Computed values

When MgCdZn4Te6 in #25 is calculated with DFT-PBEsol, the transverse speed of sound in a polycrystal is 1.875 km/s and the elastic Debye temperature is 201.6 K.
We ran DFT-HSE06 on Fe2Zn2Ge in #164 and found that its transverse speed of sound in a polycrystal is 2.689 km/s and its elastic Debye temperature is 357.3 K.
When Au2Pd2In in #12 is calculated with DFT-PBEsol, the transverse speed of sound in a polycrystal is 1.513 km/s and the elastic Debye temperature is 200.6 K.
When Ti3Fe3Ir3InGa2 in #44 is calculated with MACE-MPA-0 (machine-learned potential), the transverse speed of sound in a polycrystal is 2.539 km/s and the elastic Debye temperature is 349.8 K.
When ordered AlP0.5As0.25Sb0.25 in #156 is calculated with DFT-PBEsol, the transverse speed of sound in a polycrystal is 3.356 km/s and the elastic Debye temperature is 391.3 K.
When CaPbCdO2ICl in #8 is calculated with MACE-MPA-0+D3(BJ) (machine-learned potential), the transverse speed of sound in a polycrystal is 1.774 km/s and the elastic Debye temperature is 207.6 K.
When Ca3In2Ge in Cmmm is calculated with DFT-PBEsol, the transverse speed of sound in a polycrystal is 2.315 km/s and the elastic Debye temperature is 259.1 K.
When MgGaAlSe2STe in #1 is calculated with DFT-PBEsol, the transverse speed of sound in a polycrystal is 2.133 km/s and the elastic Debye temperature is 239.6 K.